First-principles data

Within r2SCAN meta-GGA, YbGa6 (P4/nbm) is found to have a nearest neighbours (Ga–Ga) of 2.41 Å and a nearest neighbours (Yb–Ga) of 3.21 Å. C5H9LiO2 (P2_1/c) was studied in r2SCAN+rVV10, where its field gradient Vzz (Li) equals 0.083 ×10²¹ V/m², its field gradient's asymmetry (Li) equals 0.55, its quadrupole coupling size (Li) equals 0.080 MHz and its highest NQR line (Li) equals 0.042 MHz. Within r2SCAN+rVV10, Rb3NaTh2S6 (C2/m) is found to have an energy above hull of 0.0 meV/atom, a cohesive energy of 4.85 eV/atom, a density of 4.44 g/cm³ and a formation energy with spin-orbit coupling of -1.955 eV/atom. InPuF6 (Fm-3m) was studied in HSE06 hybrid DFT, where its calculated band gap equals 3.46 eV. Within r2SCAN meta-GGA, SrInGe (Pnma) is found to have a volume of 27.2 Å³/atom. RhPtSb4 (P21/c) was studied in r2SCAN meta-GGA, where its states at the Fermi level per eV per atom of its element (Rh 4d) equals 0.31, its states at the Fermi level per eV per atom of its element (Pt 5d) equals 0.12, its states at the Fermi level per eV per atom of its element (Sb 5s) equals 0.028 and its states at the Fermi level per eV per atom of its element (Sb 5p) equals 0.61. Rh2Sn3 (P6_3/mmc) was studied in r2SCAN meta-GGA, where its mean interband ε2 from 800 to 2500 nm equals 28. Within r2SCAN meta-GGA, YCoIr (Imma) is found to have a states at Fermi level with spin-orbit coupling of 0.61 per eV per atom and a cohesive energy with spin-orbit coupling of 5.60 eV/atom. Ba4FeRe2O12 (C2/m) was studied in r2SCAN+U, where its electron density of states mass equals 4.0 m_e, its effective density of conduction states at 300 K equals 2e+20 per cm³, its distance to the next conduction band of its spin equals 0.10 eV, its hole density of states mass equals 20 m_e, its effective density of valence states at 300 K equals 2.3e+21 per cm³ and its distance to the next valence band of its spin equals 1.21 eV. β-Er(BH4)3 was studied in HSE06 hybrid DFT (remark: 4f levels left out), where its calculated band gap equals 5.97 eV. Y2Rh5AgGe2 (P4/mbm) was studied in r2SCAN meta-GGA, where its electrons per atom (filled shells, Y 4d) equals 2.0, its band centre from the Fermi level (filled shells, Y 4d) equals -2.90 eV, its electrons per atom (filled shells, Rh 4d) equals 8.4, its band centre from the Fermi level (filled shells, Rh 4d) equals -2.40 eV, its electrons per atom (filled shells, Ag 4d) equals 9.8 and its band centre from the Fermi level (filled shells, Ag 4d) equals -4.41 eV. Ba2CeWO6 (P-1) was studied in r2SCAN+U, where its mean electron mass equals 0.96 m_e. In4Sb2S9 (P-3c1) was studied in r2SCAN meta-GGA, where its bulk modulus equals 76 GPa. Within r2SCAN meta-GGA, BaCa6O(PO4)4 (R-3m) is found to have an electrons per atom (filled shells, Ba 5p) of 5.9, a band centre from the valence band top (filled shells, Ba 5p) of -11.01 eV, an electrons per atom (filled shells, P 3p) of 1.0, a band centre from the valence band top (filled shells, P 3p) of -5.61 eV, an electrons per atom (filled shells, O 2p) of 5.2 and a band centre from the valence band top (filled shells, O 2p) of -3.19 eV. Within r2SCAN meta-GGA, Sr2CuAg3Sn4 (P-4m2) is found to have a width of hyperbolic range of 0.00 eV and a mean interband ε2 from 800 to 2500 nm of 24. Ni6RhGa (C2/m) was studied in r2SCAN meta-GGA, where its resistivity times mean free path along worst axis equals 12.0 ×10⁻¹⁶ Ω m² and its spin polarisation of current equals 67 %. Within r2SCAN meta-GGA, wurtz-stannite Ag2CdGeS4 is found to have a mean Bader basin volume (Ag) of 22.3 Å³, a mean Bader basin volume (Cd) of 20.3 Å³, a mean Bader basin volume (Ge) of 13.1 Å³ and a mean Bader basin volume (S) of 26.5 Å³. Within r2SCAN meta-GGA, BaIr2As2 (C2/c) is found to have a states at the Fermi level of 0.30 per eV per atom. BaRu2Al9 (P6/mmm) was studied in r2SCAN meta-GGA, where its plasma frequency equals 3.63 eV, its rms Fermi velocity equals 4.99 ×10⁵ m/s, its resistivity times mean free path equals 20.1 ×10⁻¹⁶ Ω m², its lowest plasma frequency equals 3.07 eV, its highest plasma frequency equals 4.56 eV and its resistivity times mean free path along best axis equals 13.5 ×10⁻¹⁶ Ω m². Within r2SCAN meta-GGA, Sr3Ga2N4 (C2/c) is found to have a nearest neighbours (Ga–N) of 1.98 Å and a nearest neighbours (Sr–N) of 2.58 Å. LiCmO2 (P2_1/c) was studied in HSE06 hybrid DFT, where its calculated least direct gap equals 4.82 eV and its calculated band gap with spin-orbit coupling equals 4.36 eV. Pd4GaAs (Pnma) was studied in r2SCAN meta-GGA, where its energy of formation equals -0.52 eV/atom. Ag2Br4Cl (C2/m) was studied in r2SCAN+rVV10, where its plasma frequency equals 0.48 eV, its rms Fermi velocity equals 1.22 ×10⁵ m/s, its resistivity times mean free path equals 311 ×10⁻¹⁶ Ω m², its lowest plasma frequency equals 0.32 eV, its highest plasma frequency equals 0.57 eV and its resistivity times mean free path along best axis equals 229 ×10⁻¹⁶ Ω m². Y2Rh5CuB2 (P4/mbm) was studied in r2SCAN meta-GGA, where its colour CIELAB (L*) equals 78, its colour CIELAB (a*) equals 2, its colour CIELAB (b*) equals 6 and its colour CIELAB (C*) equals 6. La6Ge2Te3S (C2/m) was studied in r2SCAN+rVV10, where its states at the Fermi level per eV per atom of its element (La 5d) equals 0.56, its states at the Fermi level per eV per atom of its element (La 4f) equals 0.078, its states at the Fermi level per eV per atom of its element (Ge 4s) equals 0.002, its states at the Fermi level per eV per atom of its element (Ge 4p) equals 0.13, its states at the Fermi level per eV per atom of its element (Te 5s) equals 0.002 and its states at the Fermi level per eV per atom of its element (Te 5p) equals 0.066. Within r2SCAN meta-GGA, YMg11Al (C2/m) is found to have a unscreened plasma energy of free electrons of 4.41 eV, a least unscreened plasma energy over polarisations of 3.93 eV, a lowest plasmon of 11.31 eV, a plasmonic quality −ε1/ε2 at 633 nm of 1.1, a sunlight absorbed by an opaque piece of 22 % and a daylight through a 10 nm film of 17 %. Within HSE06 hybrid DFT, BeSb2 (C2/c) is found to have a calculated least direct gap of 0.71 eV, a calculated band gap with spin-orbit coupling of 0.40 eV and a calculated least direct gap with spin-orbit coupling of 0.51 eV. Within r2SCAN meta-GGA, SrRh4As2 (P42/mnm) is found to have a states at the Fermi level of 0.56 per eV per atom. Sr2Cu6P5 (I4/mmm) was studied in r2SCAN meta-GGA, where its interband ε2 (3 eV) equals 12 and its interband ε2 (5 eV) equals 7.9. Within r2SCAN meta-GGA, YIr6B5 (C2/m) (remark: metallic, and in good metals electrons carry most of the heat) is found to have a bulk over shear modulus of 2.45, a longitudinal sound speed of 5.14 km/s, a transverse sound speed of 2.64 km/s, a mean sound speed of 2.96 km/s, a Debye temperature of 377 K and a minimum lattice thermal conductivity of 1.1 W/(m K). Within r2SCAN meta-GGA, Sc2Co2Ge2C (C2/m) is found to have a nearest neighbours (Co–C) of 1.74 Å, a nearest neighbours (Co–Ge) of 2.31 Å and a nearest neighbours (Sc–C) of 2.43 Å. BaBi4Cu3O12 (Im-3) was studied in r2SCAN+U, where its net moment equals 0.00 μB/atom.